{"formula": "AuAgIn", "sg": "I4mm, No. 107", "xc": "hybrid DFT (HSE06)", "calculated energy gap [eV]": 0.00}
{"formula": "Ba3Ca", "sg": "P4/mmm", "case": "(110) surface, 6.8 Å film", "xc": "optB88-vdW", "calculated energy gap [eV]": 0.00}
{"formula": "SrO2", "sg": "I4/mmm, No. 139", "xc": "r²SCAN+D3(BJ)", "calculated energy gap [eV]": 3.47}
{"formula": "CdHg2Te3", "sg": "I-4m2, No. 119", "case": "(100) slab, t_film = 6.9 Å", "xc": "HISS", "calculated energy gap [eV]": 1.83}